{"compound": "N_O in low-density a-InGaZnO4 (4.75 g/cm³)", "method": "DD-PBE0", "remark": "a learned potential made the glass; not checked against measurements, and a related check on crystals missed; the sites that gave a value needn't be typical", "standard deviation over sites of the reaction energy of filling the O vacancy (from ½N2, charge +2 when empty and -1 when filled, Fermi level at the conduction band minimum) [eV]": 0.60}